First-principles data

r²SCAN run on Σ7 (321)[-111] symmetric tilt grain boundary in diamond-cubic Si finished: d_min(Si-Si) = 2.30 Å
ωB97M-V//ωB97X-D3(BJ) run on gas-phase dissociative electron attachment e⁻ + c-C4F7 → C4F6 (SMILES FC1(F)[C]C(F)(F)C1(F)F) + F⁻, parent molecule: heptafluorocyclobutyl radical (remark: not checked against measurements) finished: thermochemical threshold E_th(0 K) = 1.99 eV